DFT results

According to PBEsol, the Sn_As defect in Ga3NPAs (space group P3m1, trigonal) (1 in 4) has a cell parameter a of 3.680 Å, a unit cell dimension c of 9.323 Å, an average nearest-neighbor distance at the 4-coordinate dopant site of 2.554 Å and a relative variation of the volume per atom of 1.788 %.